DFT results

fluorite calcium fluoride, O incorporated on the F sublattice adjacent to O incorporated on the F sublattice, charge 0, D2h symmetry, atom: the other of the defect's two O, with 1 O and 4 Ca as neighbours by r²SCAN => Einstein frequency along the stiffest axis (all other atoms fixed) 578 cm⁻¹, single-atom vibrational frequency along the axis of intermediate stiffness with all other atoms frozen 439 cm⁻¹, ν̃_E (softest axis, all other atoms fixed) 227 cm⁻¹